Computed values

formula & case & functional & remark & binding energy E$_b$ of the fluorine 1s level with respect to the vacuum level of the surface without adsorbates (calibrated to one measured line) [eV] \\
\hline
HfO$_2$($\bar{1}$11) (monoclinic, clean surface) & F atom (in F4W; bonded to W; F-W 1.84 Å) of the adsorbed product of the step WF5* → WF4* + F* (earlier: WF6 dissociates at its bond to F), coverage = 0.76/nm2 & HSE06 ΔSCF on r²SCAN+rVV10 geometries & its lab check passed, but had no case like this; the product may have lower forms & 691.09 \\